First-principles data

According to r²SCAN, the (42-1) surface of Pd₅Au₂O₈ (C2/m) has a work function φ of 5.81 eV.

According to r²SCAN, the (12-2) surface of Ca₆Ta₇N₁₄ (P-1) has a work function φ of 2.03 eV.

According to r²SCAN, the (211) surface of Y₂Au₆Cd (Immm) has a work function φ of 3.87 eV.

According to PBEsol, the (11-22) surface of YCuZn₄ (P-6m2) has a work function φ of 4.09 eV.

At the PBEsol level, the (12-38) surface of TiTaRe2 (R-3m) shows a work function φ of 4.17 eV.

According to r²SCAN, the (100) surface of Tc₅BeSi₂ (I4/mcm) has a work function φ of 5.01 eV.

At the r²SCAN level, the (103) surface of Zr₅Si₄ (P4₁2₁2) shows a work function φ of 3.63 eV.

According to PBEsol, the (112) surface of LiRhCuSb (P4/nmm) has a work function φ of 4.08 eV.